c-CH2CH2CHCHCH/Ir(211) | RPBE//rev-vdW-DF2 (remark: the same calculation in rev-vdW-DF2 missed its lab check) | formation energy (against CH4(g) and H2(g)): 4.44 eV
Heusler ScNi2Ga, (001)-oriented single crystal, current in the (001) plane at 90° to [110], completely diffuse boundary scattering at the surfaces | r2SCAN + a Boltzmann size-effect model (remark: not checked against measurements; its bulk resistivity comes from a calculation that missed its lab check) | thin-film resistivity at 295 K (5 nm thick): 27.6 μΩ cm | thin-film resistivity at 295 K (10 nm thick): 24.6 μΩ cm | thin-film resistivity at 295 K (20 nm thick): 23.1 μΩ cm
β-MoSi2, Cr at an interstitial site | DFT-HSE06 (remark: an unsure finite-size correction; a lower state may be missing; less sure for a partly filled d or f shell; this method missed its lab check) | transition level above valence band (0/-2): 0.21 eV | transition level below conduction band (0/-2): 0.33 eV
amorphous ternary oxide containing gallium and zinc in a mole ratio of 5 to 1, O vacancy (charge +1; the missing O was bonded to 3 Ga; nearest metals Ga at 1.6 Å, Ga at 2.3 Å, Ga at 2.5 Å, Ga at 2.9 Å and Ga at 3.3 Å) | DFT-HSE06 (remark: not checked against measurements; a learned potential made the glass; it may ionize in a larger cell) | energy relative to the mean of the two neighbouring charge states (positive if this form is never stable): 0.37 eV
N substituting for Se in free-standing monolayer InSe | DFT-HSE06 (remark: such values missed their lab check) | transition level above valence band (+1/0): 0.21 eV | transition level below conduction band (+1/0): 2.06 eV | transition level relative to the vacuum level (+1/0): -6.22 eV | transition level above valence band (0/-1): 1.35 eV | transition level below conduction band (0/-1): 0.92 eV | transition level relative to the vacuum level (0/-1): -5.08 eV
Gd-doped wurtzite GaN with Gd on 8.33% of cation sites, (0001) film, 0% biaxial strain, Ga44Gd4N48 SQS cell, homogeneous polarization switching via the h-BN-like structure | DFT (LDA) (remark: not checked against measurements) | switching barrier: 511.3 meV per formula unit | energy of the reversed state relative to the start, with the dopants left in place: 0.4 meV per formula unit
atomic N adsorbed on W(110), with half a layer of O in threefold hollows (2×1), coverage 0.88 per nm² | vdW-DF2 (remark: a bond of the surface opens) | shortest bond from adsorbate N to surface W: 1.98 Å
single gas-phase pair of neutral Na and Kr atoms, putative electronic ground state | scalar-relativistic r2SCAN | highest occupied orbital energy (1.8 Å apart): -2.65 eV | highest occupied orbital energy (2 Å apart): -2.63 eV | highest occupied orbital energy (2.2 Å apart): -2.64 eV | highest occupied orbital energy (2.4 Å apart): -2.68 eV | highest occupied orbital energy (2.6 Å apart): -2.73 eV | highest occupied orbital energy (2.8 Å apart): -2.79 eV
CH2C(O)CHC(O)CHO on Cu(111) | optB88-vdW//rev-vdW-DF2 (remark: the same calculation in rev-vdW-DF2 missed its lab check; some starts fell apart, so it may be short-lived) | formation energy (against CH4(g), H2O(g) and H2(g)): 7.29 eV
Al3Ti in #139, (2 1 1)-oriented surface, outer planes as cut: Al/Ti/Al/Al at depths of 0.0/0.4/0.8/1.3 Å, axes: 3.8 × 3.8 × 8.6 Å | r2SCAN+rVV10//rev-vdW-DF2 (remark: not checked against measurements) | work function: 4.0 eV
WO(OH)* → WO* + OH* on Si-terminated tetragonal WSi2(112) | optB88-vdW//rev-vdW-DF2 (remark: the same calculation in rev-vdW-DF2 missed its lab check) | activation barrier from the adsorbed reactant: 0.44 eV
Si(NHSiH3)(NH2)2-NH2 + H3O⁺ acid hydrolysis reaction in water (Si–N cleavage, silicon nitride cluster model), 3 extra explicit H2O, [etchant] = 1 M, associative pathway | r2SCAN-D4/SMD//B3LYP-D4 (remark: this method missed its lab check; in ωB97M-V/SMD it lies below a neighboring minimum, so is no barrier from that side) | Gibbs energy of the second transition state relative to the separated reactants (H transfer, 25 °C): -23.9 kJ/mol | Gibbs energy of the third transition state relative to the separated reactants (2 H transfers, 25 °C): -19.4 kJ/mol
Ta((CH3)3CN) adsorbed on N-terminated ε-TaN(10-11) | rev-vdW-DF2 (remark: this method missed its lab check) | formation energy (against Ta(s), CH4(g), NH3(g) and H2(g)): 1.92 eV
defect complex of an oxygen vacancy and an added sulfur atom near the a-HfO2/a-InGa3Zn2O8 heterointerface, 0.7 angstroms inside the InGa3Zn2O8 (amorphous) from interface 1 | DFT-r2SCAN (remark: one site in one model; shallow levels aren't counted; includes a wider rearrangement of the stack) | stable charge with the Fermi level at the VBM of amorphous InGa3Zn2O8: 4 e | stable charge with the Fermi level at the CBM of amorphous InGa3Zn2O8: 0.00 e
the aqueous cleavage of the B-O bond of [B(OH)F2-OSiH3]⁻ (a cluster model of borosilicate glass) by acid hydrolysis with H3O⁺, 3 further explicit waters, etchant at 1 mol/L, an alternative to the lowest path found, direct path with no adduct | ωB97M-V/C-PCM//B3LYP-D4 (remark: this method missed its lab check) | Gibbs energy barrier at 25 °C (largest rise from the reactants or any minimum reached first): 59.6 kJ/mol
electron-attachment-induced fragmentation of vapor-phase MoO3 into MoO2⁻ and neutral O | B2GP-PLYP-D3(BJ)//ωB97X-D3(BJ) (remark: not checked against measurements) | thermochemical threshold energy at 0 K: 4.25 eV
a free-standing (100) film of 6 cation layers cut from monoclinic (P21/c) ZrO2, with 3 H2O taken up on each face per 28 Å² cell | HSE06 on r2SCAN+rVV10 geometries (remark: not checked against measurements; some molecules are loosely bound and turn easily; sensitive to the arrangement of H; the k-mesh can miss a band edge) | ionisation energy (mean of both faces): 7.34 eV | electron affinity (mean of both faces): 1.95 eV | calculated band gap (counting any surface states): 5.4 eV
hafnon (HfSiO4), N dopant on an O site, defect charge of -1 | DFT-r2SCAN (remark: such values missed their lab check) | initial-state O 1s binding-energy shift from the perfect crystal (one atom 2.5 Å from the defect's centre, the lower in value of 2 sorts there): -0.60 eV | initial-state O 1s binding-energy shift from the perfect crystal (one atom 2.5 Å from the defect's centre, the higher in value of 2 sorts there): -0.47 eV | initial-state O 1s binding-energy shift from the perfect crystal (mean over 2 atoms 2.8 Å from the defect's centre): -0.45 eV | initial-state O 1s binding-energy shift from the perfect crystal (mean over 4 atoms 2.9 Å from the defect's centre): -0.39 eV | initial-state O 1s binding-energy shift from the perfect crystal (mean over 2 atoms 3.1 Å from the defect's centre): -0.36 eV | initial-state O 1s binding-energy shift from the perfect crystal (one atom 3.4 Å from the defect's centre): -0.25 eV
intermediate in the aqueous cleavage of the Si-C bond of Si(OH)2F-CH2SiH3 (a cluster model of SiC or SiCO) by HF2⁻, 3 further explicit waters, etchant at 1 mol/L, associative path; at this point: adduct | ωB97M-V/SMD//B3LYP-D4 | Si-C Wiberg bond order (bond to the leaving group): 0.74 | intrinsic atomic orbital charge on the central Si: 1.88 e | intrinsic atomic orbital charge on the leaving C: -1.13 e
gas-phase reaction ReO3(OMe) → ReO3 + OMe | a collision-limit estimate on PBE0-D3(BJ) (remark: not checked against measurements) | log10 of an upper bound on the high-pressure rate constant in s⁻¹ (200 °C): -24.2 | log10 of an upper bound on the high-pressure rate constant in s⁻¹ (300 °C): -16.7 | log10 of an upper bound on the high-pressure rate constant in s⁻¹ (400 °C): -11.4
vacuum-separated HfO2 (010) slab containing 6 cation planes and constructed from the non-centrosymmetric orthorhombic structure (space group Pca2_1), c-axis polarization, 2 NH3 added to each side of the slab, in-plane cell area 26 Å² | r2SCAN+rVV10 (remark: not checked against measurements) | surface energy (mean of both faces, relative to the crystal and free NH3 at 0 K): 0.7 J/m² | energy relative to the bulk monoclinic (P21/c) phase and free NH3 at 0 K: 236.2 meV per cation | energy of the crystal that it was cut from relative to the bulk monoclinic (P21/c) phase: 44.8 meV per cation | energy change from the bare film (per NH3 taken up, negative if favorable): -1.340 eV
NaCl-type Al0.75Sc0.25N with magnesium substituting for 18.8% of the cations and charge-balancing vacancies at 6.25% of the nitrogen positions, stress-free, Al27Sc12Mg9N45 SQS supercell, one configuration | HSE06 on r2SCAN+rVV10 geometries (remark: not checked against measurements) | highest filled level relative to the wurtzite phase's (aligned at the anions): 0.49 eV | lowest empty level relative to the wurtzite phase's (aligned at the anions): 0.56 eV
reaction Ru(CH3)Cp(CO)2(g) + 6 (CH3)2NNH2(g) → Ru(s) + 6 CH3NCH2(g) + 6 HCN(g) + 2 CO(g) + 10 H2(g) | CCSD(T) with measured sublimation enthalpies | reaction enthalpy at 298 K: 7.80 eV
surface reaction HI* + O* → OH* + I* on the Al/Rh-terminated RhAl(110) surface | r2SCAN+rVV10//rev-vdW-DF2 (remark: the same calculation in rev-vdW-DF2 missed its lab check; the top lies below the separated reactants or products) | activation barrier from the separately adsorbed reactants: -0.05 eV